Calculated properties

We ran r2SCAN+U on monoclinic MgFeGe2O6 (P2_1/c) and found that its electron effective mass is 0.39 electron masses.

We ran r2SCAN+U+rVV10 on tetragonal K2MnCrCl6 (I4/m) and found that its electron effective mass is 3.60 electron masses.

When monoclinic Sb2S3 (C2/m) is calculated with r2SCAN+rVV10, the electron effective mass is 0.49 electron masses.

When rhombohedral Ba3TeO6 (R-3) is calculated with r2SCAN meta-GGA, the electron effective mass is 0.64 electron masses.

When triclinic C24H22N8O8Zn (P-1) is calculated with r2SCAN+rVV10, the electron effective mass is 6.40 electron masses.

We ran r2SCAN meta-GGA on U2SiO8·2H2O (Fddd) and found that its electron effective mass is 21.00 electron masses.

We ran r2SCAN meta-GGA on orthorhombic Cu2SiSe3 (Cmc2_1) and found that its electron effective mass is 0.16 electron masses.

We ran r2SCAN meta-GGA on tetragonal LaAcCuO4 (I4mm) and found that its electron effective mass is 1.60 electron masses.

When rhombohedral TaV(PO4)3 (R3c) is calculated with r2SCAN+U, the electron effective mass is 4.50 electron masses.

We ran r2SCAN+U on tetragonal Ba2LaCr2TaO8 (P4/mmm) and found that its electron effective mass is 0.47 electron masses.

When trigonal NiTcI6 (P-31m) is calculated with r2SCAN+U+rVV10, the electron effective mass is 1.80 electron masses.

We ran r2SCAN+U on tetragonal CrZrNbO6 (P4_2nm) and found that its electron effective mass is 1.50 electron masses.